Calculated properties

amorphous HfO2 with 6.7 OH per 100 Å² of surface, (cyclopentadienyl)tris(dimethylamido)zirconium adsorbed on a full inhibitor layer of butanethiol (bound by BuSH + OH* → C4H9S* + H2O; 3.3 per nm²), less one molecule per cell,, 1.19 nm² surface unit cell | ωB97M-V//r2SCAN+rVV10 (remark: not checked against measurements; one patch of a glass that a learned potential made) | molecular adsorption energy (negative if bound) -1.13 eV
bare TiN(100) slab, Mo(CO)6 adsorbed on a full inhibitor layer of trimethoxy(phenyl)silane (bound by SiPh(OMe)3 → SiC8H11O2* + CH3O*; 1.1 per nm²), 1.78 nm² surface unit cell | rev-vdW-DF2//r2SCAN+rVV10 (remark: not checked against measurements) | molecular adsorption energy (negative if bound) -0.80 eV
bare Mo(110) surface, reaction Mo(CO)6 → Mo(CO)6* (between the inhibitors) at a full inhibitor layer of iodoethane (bound by EtI → C2H5* + I*; 2.6 per nm²), less one molecule per cell,, 1.54 nm² surface unit cell | optB88-vdW//r2SCAN+rVV10 (remark: not checked against measurements; the inhibitors move aside, over an unknown barrier) | reaction energy (from the separated reactants to the adsorbed products) -3.53 eV
bare Ru(0001) surface, reaction [C2H3O2]* + Ru(acac)3 → acac* + [C2H3O2]Ru(acac)2* (Ru(acac)3 = tris(acetylacetonato)ruthenium) at a full inhibitor layer of acetic acid (bound by AcOH → C2H3O2* + ½ H2; 7.6 per nm²), less one molecule per cell,, 1.57 nm² surface unit cell | r2SCAN+rVV10 (remark: not checked against measurements; from a constrained structure, not a true saddle; its electronic state is in doubt) | transition-state energy (relative to the separated reactants) 4.69 eV | activation barrier (from the adsorbed state) 5.81 eV
bare W(110) surface, reaction Hf(NMe2)4 → Hf(NMe2)3* + NMe2* (Hf(NMe2)4 = tetrakis(dimethylamido)hafnium) at a full inhibitor layer of (dimethylamino)dimethyl(octyl)silane (bound by SiMe2(nOct)(NMe2) → SiC11H26N* + CH3*; 1.3 per nm²), 1.48 nm² surface unit cell | rev-vdW-DF2//r2SCAN+rVV10 (remark: not checked against measurements; an unconfirmed saddle; the inhibitors move aside, over an unknown barrier) | transition-state energy (relative to the separated reactants) 1.39 eV | shift of the transition-state energy by the inhibitor (inhibited less uninhibited surface, each at its best site) 4.40 eV
Si(100)-(2×1), with one NH2 and one H on each dimer, and every NH2 on the same side of the row, MoO2Cl2 adsorbed, 1.18 nm² cell | transition-state theory on rev-vdW-DF2//r2SCAN+rVV10 (remark: not checked against measurements) | Arrhenius activation energy of molecular desorption (250 °C) 0.95 eV | log10 of the rate constant of molecular desorption in s⁻¹ (150 °C) 7.5 | log10 of the rate constant of molecular desorption in s⁻¹ (250 °C) 9.7 | log10 of the rate constant of molecular desorption in s⁻¹ (350 °C) 11.2 | log10 of the rate constant of molecular desorption in s⁻¹ (450 °C) 12.2
4H-SiC(0001) with 1 ML of OH (one atop each surface Si), bis(cyclopentadienyl)ruthenium adsorbed, 0.98 nm² surface unit cell | transition-state theory on rev-vdW-DF2//r2SCAN+rVV10 (remark: not checked against measurements; on the hexagonally stacked one of this polytype's two terraces) | Arrhenius activation energy of molecular desorption (250 °C) 0.34 eV | log10 of the rate constant of molecular desorption in s⁻¹ (150 °C) 12.2 | log10 of the rate constant of molecular desorption in s⁻¹ (250 °C) 13.0
H/Ge(100)-(2×1) at one H per dimer atom, reaction Ge-H* + SnCl4 → Ge-SnCl3* + HCl, cell footprint 1.28 nm², gas pressure set to 10 Pa | transition-state theory on optB88-vdW//r2SCAN+rVV10 (remark: r2SCAN+rVV10 missed its lab check on sticking probabilities; an approximate top, which may be no true saddle) | log10 of the net rate per site in s⁻¹, ignoring competing reactions (150 °C) -4.7 | log10 of the net rate per site in s⁻¹, ignoring competing reactions (250 °C) -3.6 | log10 of the net rate per site in s⁻¹, ignoring competing reactions (350 °C) -2.9 | log10 of the net rate per site in s⁻¹, ignoring competing reactions (450 °C) -2.3
hydroxylated hexagonal La2O3(0001) slab with a surface OH concentration of 10.0 nm⁻², reaction MoF6 → MoF5* + F*, 1.20 nm² surface unit cell | optB88-vdW//r2SCAN+rVV10 (remark: not checked against measurements; other bonds change too; the slab has a lower form; the surface has many forms, and lower ones may exist) | reaction energy (from the separated reactants to the adsorbed products) -3.18 eV
bare Cu(111) surface, HfCl4 adsorbed on a full inhibitor layer of diethyl disulfide (bound by Et2S2 → 2 C2H5S*; 2.7 per nm²), cell footprint 1.48 nm², gas pressure set to 10 Pa | transition-state theory on rev-vdW-DF2//r2SCAN+rVV10 (remark: not checked against measurements; with estimated vibrations) | log10 of the equilibrium fractional coverage by the intact molecule, ignoring reactions (250 °C) -9.5
amorphous MoO3 with 4.1 OH per nm² (a model of molybdenum's native oxide), carrying the product of Mo(MeCp)(CO)2(NO) → Mo(MeCp)(CO)(NO)* + CO, reaction Mo(MeCp)(CO)(NO)* + H2 → MoH(MeCp)(CO)(NO)* + H* (with that H on an atom that held the fragment, with further changes of bonds), cell footprint 1.46 nm², gas pressure set to 10 Pa | transition-state theory on r2SCAN+rVV10 (remark: not checked against measurements; a spin crossing wasn't calculated; one patch of a glass that a learned potential made; other bonds change too; the precursor's own reaction is doubtful; the product can fall back, so it assumes a further step that takes 1 s) | log10 of the net rate per site in s⁻¹, ignoring competing reactions (150 °C) -9.5 | log10 of the net rate per site in s⁻¹, ignoring competing reactions (250 °C) -8.8 | log10 of the net rate per site in s⁻¹, ignoring competing reactions (350 °C) -9.1 | log10 of the net rate per site in s⁻¹, ignoring competing reactions (450 °C) -9.4
amorphous Al2O3 with 7.2 OH per 100 Å² of surface, reaction O-[C3H9Si]* + ZnEt2 → O-ZnEt* + [C3H9Si]Et (ZnEt2 = diethylzinc) at a full inhibitor layer of (dimethylamino)trimethylsilane (bound by SiMe3(NMe2) + H* → SiC3H9* + C2H7N; 2.7 per nm²), less one molecule per cell,, cell footprint 1.11 nm², gas pressure set to 10 Pa | transition-state theory on ωB97M-V//r2SCAN+rVV10 (remark: not checked against measurements; one patch of a glass that a learned potential made; the slab has a lower form; with estimated vibrations) | log10 of the rate constant of the reaction from the adsorbed state in s⁻¹ (250 °C) -11.0
clean (001) surface of C54-type TiSi2, reaction [C2H6N]* + Ru(tmm)(CO)3 → [C2H6N]Ru(tmm)(CO)2* + CO (Ru(tmm)(CO)3 = tricarbonyl(trimethylenemethane)ruthenium) at a full inhibitor layer of bis(dimethylamino)dimethylsilane (bound by SiMe2(NMe2)2 → SiC4H12N* + C2H6N*; 1.3 per nm²), 1.57 nm² surface unit cell | r2SCAN+rVV10 (remark: not checked against measurements; a higher saddle may lie on the way; from a constrained structure, not a true saddle; the constraint may raise the top; the slab has a lower form; the true top may be higher) | activation barrier (from the adsorbed state) 4.10 eV
amorphous SiO2 with 4.1 OH per 100 Å² of surface, reaction O-H* + Ru(tmm)(CO)3 → O-Ru(CO)3(tmm·H)* (Ru(tmm)(CO)3 = tricarbonyl(trimethylenemethane)ruthenium) at a full inhibitor layer of 1,3-diisopropylimidazol-2-ylidene (bound by IiPr + H* → C9H17N2*; 0.7 per nm²), cell footprint 1.45 nm², gas pressure set to 10 Pa | transition-state theory on HSE06-D3(BJ)//r2SCAN+rVV10 (remark: not checked against measurements; one patch of a glass that a learned potential made; the product can fall back, so it assumes a further step that takes 1 s; the slab has a lower form; with estimated vibrations) | log10 of the net rate per site in s⁻¹, ignoring competing reactions (150 °C) -6.8 | log10 of the net rate per site in s⁻¹, ignoring competing reactions (250 °C) -8.0 | log10 of the net rate per site in s⁻¹, ignoring competing reactions (350 °C) -9.0
native oxide of Co metal (wurtzite CoO(0001) model, 5.7 bridging OH groups per nm²), reaction Mo(cht)(CO)3 → Mo(cht)(CO)2* + CO (Mo(cht)(CO)3 = tricarbonyl(cycloheptatriene)molybdenum), 1.40 nm² surface unit cell | rev-vdW-DF2//r2SCAN+rVV10 (remark: not checked against measurements; this method nearly closes the oxide's gap) | reaction energy (from the separated reactants to the adsorbed products) -0.53 eV | reaction energy (from the separated reactants to the separated products) 0.50 eV | reaction energy (from the separated reactants to the separated products, with the surface annealed) 0.16 eV | desorption energy of the gaseous product 1.03 eV
bare cubic TaN(100), distorted, HfCl4 adsorbed on a full inhibitor layer of butylphosphonic acid (bound by BuPO3H2 → PC4H10O3* + ½ H2; 5.2 per nm²), less one molecule per cell,, 1.54 nm² surface unit cell | transition-state theory on r2SCAN+rVV10 (remark: not checked against measurements; the adsorbed precursor has a lower state, perhaps behind a barrier; the ideal slab's distortion is peculiar to this cell; the reference layer relaxed to a lower form; with estimated vibrations) | Arrhenius activation energy of molecular desorption (250 °C) 0.40 eV | log10 of the prefactor of molecular desorption in s⁻¹ (250 °C) 16.5 | log10 of the rate constant of molecular desorption in s⁻¹ (150 °C) 11.6 | log10 of the rate constant of molecular desorption in s⁻¹ (250 °C) 12.6
clean NiSi(010) (Pnma setting, b the shortest axis), reaction [C4H9S]* + MoCl5 → Cl* + [C4H9S]MoCl4 at a full inhibitor layer of butanethiol (bound by BuSH → C4H9S* + H*; 4.4 per nm²), 1.13 nm² surface unit cell | optB88-vdW//r2SCAN+rVV10 (remark: not checked against measurements; from a constrained structure, not a true saddle; the products lie above the transition state; the slab has a lower form) | transition-state energy (relative to the separated reactants) -0.21 eV
disordered RuO2/Ru(0001) with 3.8 OH nm⁻², a stand-in for ruthenium's native oxide, bis(ethylcyclopentadienyl)ruthenium adsorbed on a full inhibitor layer of bis(dimethylamino)dimethylsilane (bound by SiMe2(NMe2)2 + H* → SiC4H12N* + C2H7N; 1.9 per nm²), less one molecule per cell,, 1.57 nm² surface unit cell | r2SCAN+rVV10 (remark: its electronic state is in doubt; one patch of a glass that a learned potential made) | shortest distance from the molecule's C to the surface's H 2.48 Å | height of the precursor's Ru above the undisturbed layer's top heavy atom 1.1 Å | net Bader charge of the adsorbed molecule 0.12 e